[DFT (LDA)] silver antimony diselenide (P3m1), at 4 gigapascals: volume = 26.1 Å³ per atom
[Stillinger-Weber (force field)] Cd₄HgS₅ (P3m1), -1.6% uniaxial deformation along [0001]: volume = 24.7 Å³ per atom
[SevenNet-l3i5 (machine-learned potential)] KMnS₂ (C2/c): volume = 23.9 Å³ per atom
[PET-OMat-S (machine-learned potential)] RhCo (P6̄m2), +2% isotropic strain within the (0001) plane: volume = 13.1 Å³ per atom